Calculated properties

| compound | space group | case | theory | remark | result |
|---|---|---|---|---|---|
| the first transition state in the aqueous cleavage of the Hf-O bond of Hf(OH)3-OHf(OH)3 (a cluster model of HfO2) by H3PO4 | - | 3 further explicit waters, etchant at 1 mol/L, a path on which the metal first binds the new group; at this point: Hf-O forms | ωB97M-V/SMD//B3LYP-D4 | - | Hf-O Wiberg bond order (bond to the leaving group) 0.51; Hf-O Wiberg bond order (forming bond) 0.06 |
| amorphous multicomponent oxide with In, Ga and Zn cations in a mole ratio of 2:1:2 | - | Ga atom (bonded to 4 O; 3.94 Å from the defect) at an O vacancy holding one H (charge +1; as H on metal; the missing O was bonded to 2 In and 1 Zn; nearest metals In at 2.0 Å, Zn at 2.1 Å, In at 2.1 Å, Zn at 2.9 Å and Ga at 3.6 Å) | DFT-r2SCAN | not checked against measurements; a learned potential made the glass; without the cell's charged background, about 0.2 eV higher per unit of positive charge; with the core hole its sign may differ | initial-state Ga 1s binding-energy shift (relative to its element's mean in the defect-free film) -0.02 eV; initial-state Ga 1s binding-energy shift (relative to the same atom without the defect) 0.07 eV |
| gas-phase reaction Ti(CH₃O)Br₃ + CH₃OH → Ti(CH₃O)₂Br₂ + HBr | - | - | ωB97M-V//ωB97X-D3(BJ) | - | Eckart tunneling factor at the highest transition state (100 °C) 1.4; Eckart tunneling factor at the highest transition state (200 °C) 1.2; Eckart tunneling factor at the highest transition state (300 °C) 1.2; Eckart tunneling factor at the highest transition state (400 °C) 1.1 |
| 4H-SiC | - | Mg_Si–Ti_Si complex, 4H polytype, charge -2, C1 symmetry, local vibrational mode: the 3rd highest of 5, mostly of atoms other than the defect's Mg, in a phonon gap | HSE06 at r2SCAN's lattice | its lab check passed, but had no case like this | harmonic wavenumber 703 cm-1 |
| NH₂/NH-terminated β-Si₃N₄(0001) (6.0 NH₂ nm⁻², 6.0 NH nm⁻²) | - | band of the wag of NH2 bonded to Hf and Si (one mode per cell) at the reacting site before the step N-Hf(NH2)(NEtMe)2* + NH3 → N-Hf(NH2)2(NEtMe)* + HNEtMe (earlier: Hf(NEtMe)4 binds at N-H and loses NEtMe as HNEtMe, then NH3 replaces the grafted group's NEtMe with NH2, releasing HNEtMe), cell area 1.5 nm² | r2SCAN+rVV10 | not checked against measurements | infrared intensity (per cell, field normal to the surface) 39 km/mol |
| amorphous InGaZnO4 | - | O atom (bonded to 1 In and 2 Ga; 3.19 Å from the defect) at interstitial H (charge -1; as a hydroxyl; nearest metals Ga at 2.6 Å, Ga at 2.7 Å, In at 2.9 Å, Ga at 3.0 Å and Ga at 3.4 Å) | LAK on r2SCAN geometries | such values missed their lab check; a learned potential made the glass; metals trap two of the electrons, and in HSE06 such forms are almost never as stable as charge +1; includes a lasting rearrangement of the glass | quadrupole coupling C_Q of ¹⁷O 4.01 MHz |
| a shorted capacitor of polar (Pca21) ZrO2 (001) between Mo(110) electrodes | - | 8 cation planes thick, bcc Mo strained to fit the film, abrupt single-domain model, polarization counted from cubic fluorite, with 1/2 O added and 1/2 H added for each outermost cation at its top interface, polarized away from the top interface | r2SCAN+rVV10 | the same calculation in HSE06 missed its lab check | electron barrier (interface that the polarization points away from) 1.25 eV; electron barrier (interface that the polarization points toward) 1.38 eV; hole barrier (interface that the polarization points away from) 3.15 eV; hole barrier (interface that the polarization points toward) 3.02 eV |
| Si₂Cl₆* dissociating to SiCl₂SiCl₃* + Cl* on Ni/Si-terminated NiSi(111) at 0.6 iPr-dad/nm² | - | 1.54 nm² cell, iPr-dad: 1,4-diisopropyl-1,4-diazabutadiene | optB88-vdW//rev-vdW-DF2 | the same calculation in rev-vdW-DF2 missed its lab check on clean surfaces' barriers; the clean surface's cell may differ in width | energy of the transition state less that on the clean surface, both relative to the gas -0.04 eV |
| gaseous Bi(OtBu) | - | name: (tert-butoxo)bismuth | G0W0@ωB97X-D3(BJ)//ωB97X-D3(BJ) | not checked against measurements | binding energy of occupied level 1 (counted from the highest, with levels of like energy grouped) 7.6 eV; binding energy of occupied level 2 (counted from the highest, with levels of like energy grouped) 8.0 eV; binding energy of occupied level 3 (counted from the highest, with levels of like energy grouped) 9.7 eV; binding energy of occupied level 4 (counted from the highest, with levels of like energy grouped) 9.9 eV; binding energy of occupied level 5 (counted from the highest, with levels of like energy grouped) 10.2 eV; binding energy of occupied level 6 (counted from the highest, with levels of like energy grouped) 12.3 eV |
| amorphous gallium zinc oxide with an atomic Ga:Zn ratio of 1:2 | - | Zn atom (bonded to 3 O; to 4 O without the defect; 2.82 Å from the defect) at an O vacancy with one H 3.8 Å away (charge -1; as H on metal; the missing O was bonded to 2 Ga and 1 Zn; the metals nearest to the vacant site are Zn at 1.7 Å, Ga at 1.8 Å, Zn at 2.1 Å, Zn at 2.4 Å and Zn at 2.8 Å) | DFT-r2SCAN | not checked against measurements; a learned potential made the glass; metals trap two of the electrons, and in HSE06 such forms are almost never as stable as charge +1; without the cell's charged background, about 0.2 eV higher per unit of positive charge; with the core hole its sign may differ | initial-state Zn 1s binding-energy shift (relative to its element's mean in the defect-free film) 1.01 eV; initial-state Zn 1s binding-energy shift (relative to the same atom without the defect) 0.32 eV |
| Cu(P(CH3)3)(acac) adsorbed on Al-terminated θ-CuAl2(001) precovered with 15.9 Al per nm² | - | 1.83 nm² cell, acac: acetylacetonate | optB88-vdW//rev-vdW-DF2 | the same calculation in rev-vdW-DF2 missed its lab check on clean surfaces; an adsorbed state may be short-lived | adsorption energy (negative if bound) -2.97 eV |
| hydroxylated α-Al2O3(0001), with 15.3 bridging OH per nm² | - | O atom (in C5O5W; bonded to C; 2.8 Å above the adsorbate-free surface's top heavy atom; one of 4 alike) of the adsorbed product of the step W(CO)6 → W(CO)5* + CO, coverage 0.73 per nm² | r2SCAN on r2SCAN+rVV10 geometries | the product may have lower forms | Bader charge of O (ground state) -1.15 e; Bader charge of O (with the core hole, counting its charge) -0.70 e; adsorbate's gain of Bader electrons with the core hole (which overstates the charge transfer) 0.13; range of the initial-state O 1s shifts over the like atoms (highest less lowest) 0.20 eV |
| amorphous multicomponent oxide with In, Ga and Zn cations in a mole ratio of 3:2:1 | - | O atom (bonded to 2 In and 1 Zn; to 2 In and 2 Zn without the defect; 1.91 Å from the defect) at an O vacancy (charge +2; the missing O was bonded to 2 In and 1 Ga; nearest metals Ga at 2.3 Å, In at 2.5 Å, In at 2.6 Å, Zn at 2.9 Å and In at 3.1 Å) | HSE06 on r2SCAN geometries | such values missed their lab check; a learned potential made the glass; the sign means little, as η is near 1 | quadrupole coupling C_Q of ¹⁷O -5.27 MHz |
| Co(CO)₃(NO)/HCHO thermal ALD process for Co on Co(0001) | - | doses: 10 Pa for 2 s then 100 Pa for 10 s, with 5 s purges | a mean-field microkinetic model on optB88-vdW//rev-vdW-DF2 (worse than guessing on published processes) | this model missed its lab check; the model has no sink for the precursor's carbon, so any that stays limits growth; saturation is unsure, as dense layers rebuild the surface; unlimited, CVD-like growth from an endless supply of gas, with solid C favoured; not yet steady | net Co growth per cycle (200 °C) 0.29 atoms/nm² |
| step in which adsorbed Al(CH₃)₂ and adsorbed RhCl₃ react to give adsorbed Al(CH₃)₂Cl and adsorbed RhCl₂ on Al/Rh-terminated RhAl(110) | - | - | RPBE//rev-vdW-DF2 | close to its periodic image, so may depend on the cell's size; no saddle, as the path falls straight to the products | energy of the proposed path's top above the separately adsorbed reactants 0.24 eV |
| the aqueous conversion of [Ce(C2H4NO2)(H2O)6]²⁺ (dodecahedral, doublet, ligand bound by 1 O on N and 1 carbonyl O, protonated at amide N) to [Ce(C2H4NO2)(H2O)8]²⁺ (tricapped trigonal prismatic, doublet, ligand bound by 1 carbonyl O, protonated at amide N) | - | balanced by liquid water; ligand, in any protonation state: acetohydroxamate | r2SCAN-D4/SMD//B3LYP-D4 with no outer waters | not checked against measurements; Ce's f orbital was held fixed, which can move it by several kJ/mol | standard Gibbs energy change at 25 °C 20.4 kJ/mol |
| parallel bilayer of H-WTe2 on SnS2 in AbC BcB stacking | - | site letters run upward, cations lowercase and anions uppercase, layers constrained to equal in-plane lattice constants | DFT (LDA) | not checked against measurements; rough, as the gap is nearly or fully closed | valence band maximum relative to the vacuum above -5.057 eV; conduction band minimum relative to the vacuum above -5.010 eV |
| ScAl | Pm-3m | Cu migration by the vacancy mechanism, on Sc's site, paired with a vacancy of Sc | RPBE on r2SCAN geometries | the same calculation in r2SCAN missed its lab check; the whole cell distorts, so it may depend on the cell's size; may not be converged with the cell's size; an upper bound | activation energy of diffusion at a fixed vacancy concentration 1.36 eV |
| step Ir(CH₂CHCH₂)(CO)₃* + O* → Ir(CH₂CCH₂)(CO)₃* + OH* on Ir(111) with a preadsorbed O coverage of 7.4 nm⁻² | - | surface cell area 1.61 nm² | optB88-vdW//rev-vdW-DF2 | the same calculation in rev-vdW-DF2 missed its lab check on clean surfaces' barriers; the barrier may be far too high, as the path may not begin at the reactant's lowest pose; the clean surface was searched harder than the layer; the clean surface's cell may differ in width | energy of the transition state less that on the clean surface, both relative to the gas 2.10 eV |
| wurtzite AlN | P6₃mc | C_N–Sc_Al complex, charge +3, C1 symmetry, local vibrational mode: the only one, mainly a stretch of N-C | DFT-r2SCAN | - | harmonic wavenumber 1154 cm-1; harmonic wavenumber (¹³C in place of ¹²C at the defect's C) 1129 cm-1; harmonic wavenumber (¹⁵N in place of ¹⁴N at an N 1.38 Å from the defect's C) 1138 cm-1 |
| (001) Pt₂Si surface | I4/mmm | Si atom 1.35 Å below the topmost atom on the Pt-terminated side of a relaxed 17.9 Å thick (1×1) slab, other side Si-terminated, cleaved between planes 1.49 Å apart | DFT-r2SCAN | - | outward displacement from the bulk site 0.04 Å; lateral displacement from the bulk site 0.00 Å; Bader charge 1.77 e; shortest Si-Pt distance 2.389 Å |
| alpha-quartz SiO₂ | - | Hg_Si, charge +1, spin 3/2, about C1 symmetry, nucleus: O with 1 Si at 1.62 Å and 1 Hg at 1.93 Å, 2.97 Å from the atom with the most spin | DFT-HSE06 | a lower, rearranged state exists; the ground state is unsure | isotropic ¹⁷O hyperfine coupling a -5.52 MHz; axial ¹⁷O hyperfine coupling b (A∥ = a + 2b) -6.32 MHz; quadrupole coupling eQVzz/h of ¹⁷O -6.60 MHz; field-gradient asymmetry η 0.20; net spin on the atom (in its Voronoi cell) 0.120 electrons; net s spin on the atom (in its PAW sphere) 0.003 electrons |
| ordered In₀.₂₅Al₀.₇₅P | P4̄3m | Li_In, ordered alloy | DFT-r2SCAN | this charge state isn't settled | distance from the Li atom to its nearest neighbour, P (charge 0) 2.39 Å; displacement of the Li atom from the lattice site (charge 0) 0.06 Å |
| hydroxyl-covered m-HfO₂(1̄11) with terminal OH at 2.3/nm², bridging OH at 2.3/nm² and H₂O at 2.3/nm² | - | surface O atom (bonded to Hf, and to C of the adsorbate; accepting an H bond from O; 0.2 Å above the adsorbate-free surface's top heavy atom) beside reacted hexafluorobutadiene (split into F (on Hf) and C4F5 (on O)), areal coverage of 0.76 per square nanometer | r2SCAN ΔSCF on r2SCAN+rVV10 geometries | its lab check passed, but had no case like this; other products may be lower | core-level O 1s binding energy (from the vacuum level of the adsorbate-free surface, calibrated to one measured line) 536.72 eV; core-level O 1s binding-energy shift (relative to the substrate's own line) 1.98 eV; initial-state part of the O 1s shift (relative to the substrate's own line) 1.05 eV; final-state (screening) part of the O 1s shift (relative to the substrate's own line) 0.93 eV |